Computed values

Within r²SCAN, Fe5Ni4Ir2Ga (P1) is found to have a density of states within about 0.4 eV of the Fermi level of 0.554 states/eV per atom, a spin polarisation near the Fermi level of -44.72 % and a largest spin moment on one atom of 3.171 μB.